DFT results

| formula | space group | functional | remark | result |
|---|---|---|---|---|
| VSbP | P2 | r2SCAN+rVV10 | the magnetic order is undecided | maximum local magnetic moment 1.02 Bohr magnetons; magnetic polarization J 0.06 T; Fermi-level spin polarization magnitude 10 %; FM stabilisation energy against the most favourable competing order -1 meV per magnetic atom |
| Cr2Mn4GeSiC2 | Amm2 | r2SCAN | - | maximum local magnetic moment 3.01 Bohr magnetons; magnetic polarization J 0.39 T; Fermi-level spin polarization magnitude 14 %; FM stabilisation energy against the most favourable competing order -9 meV per magnetic atom |
| CaCuZnMnSe4 | Pm | r2SCAN | - | maximum local magnetic moment 4.25 Bohr magnetons; magnetic polarization J 0.00 T; FM stabilisation energy against the most favourable competing order -108 meV per magnetic atom |
| LaCr3Sn | P21/m | r2SCAN | - | maximum local magnetic moment 2.95 Bohr magnetons; magnetic polarization J 0.01 T; Fermi-level spin polarization magnitude 7 % |